Simulation summary

Ta_4/ML-MoS2 (ML = monolayer) (most stable cluster geometry obtained, surface reaction not included) was studied in DFT (PBEsol) (remark: the same calculation in r2SCAN+rVV10 missed its lab check; a much lower form may have been missed; rests on an intact structure that is metastable against reacting with the surface), where its fragmentation energy into adsorbed clusters of 2 and 2 atoms equals 6.59 eV.